DFT results

YTi3 (Cmcm) / mBEEF / calculated bandgap: 0.00 eV